{"formula": "monoclinic KRhSeS", "sg": "C2/m", "xc": "PET-OMat-S (machine-learned potential)", "atomic volume [A^3/atom]": 22.1}
{"formula": "InAsS2Se2", "sg": "C2", "xc": "DFT-PBEsol", "atomic volume [A^3/atom]": 26.5}